First-principles data

r2SCAN on HSE06 geometries gives W on Hf's site in HfZrO4 [Pc] (polar orthorhombic phase, Hf and Zr in alternate (001) planes, charge -2, spin 1, about C1 symmetry, nucleus: Hf with 7 O at 2.06 to 2.24 Å, 3.29 Å from the atom with the most spin) (remark: this charge is never the stable one) a net spin on the atom (in its Voronoi cell) of 0.025 electrons.
DFT-HSE06 gives Ti on Hf's site next to interstitial H in HfO2 [Pca21] (charge -3, spin 1, about C1 symmetry, nucleus: Hf with 7 O at 2.06 to 2.23 Å, 3.37 Å from the atom with the most spin) (remark: the electron may be partly the host's own) a net spin on the atom (in its Voronoi cell) of 0.007 electrons and a net d spin on the atom (in its PAW sphere) of 0.007 electrons.
DD-PBE0 on HSE06 geometries gives gold substituting for gallium in zincblende gallium phosphide (charge -1, spin 1/2, about Cs symmetry, nucleus: P with 4 Ga at 2.36 to 2.38 Å, 3.85 Å from the atom with the most spin, mean of 2 alike) a net spin on the atom (in its Voronoi cell) of 0.033 electrons.
PBEsol on HSE06 geometries gives a defect pair of scandium substituting for silicon and vanadium substituting for silicon in 4H-silicon carbide (4H polytype, charge +1, spin 1/2, on the quasi-cubic site of Si and the quasi-cubic site of Si, about C1 symmetry, nucleus: V with 4 C at 1.83 to 1.93 Å, part of the defect, 5.13 Å from the atom with the most spin) a net spin on the atom (in its Voronoi cell) of -0.003 electrons.
DFT-HSE06 gives Nb on Zr's site next to a vacancy of O in monoclinic ZrO2 [P21/c] (charge -2, spin 1/2, on the O site with 4 Zr at a mean 2.21 Å, about C1 symmetry, nucleus: Zr with 6 O at 2.02 to 2.35 Å, 3.13 Å from the atom with the most spin) a net spin on the atom (in its Voronoi cell) of -0.048 electrons, a net s spin on the atom (in its PAW sphere) of -0.005 electrons, a net p spin on the atom (in its PAW sphere) of -0.001 electrons and a net d spin on the atom (in its PAW sphere) of -0.028 electrons.
DFT-HSE06 predicts that Au on Si's site next to Se on Si's site in diamond cubic Si [Fd-3m] (charge +2, spin 1/2, about Cs symmetry, nucleus: Au with 3 Si at 2.41 to 2.43 Å and 1 Se at 2.71 Å, part of the defect, 2.41 Å from the atom with the most spin) has a net spin on the atom (in its Voronoi cell) of 0.177 electrons, a net s spin on the atom (in its PAW sphere) of -0.004 electrons, a net p spin on the atom (in its PAW sphere) of 0.090 electrons and a net d spin on the atom (in its PAW sphere) of 0.027 electrons.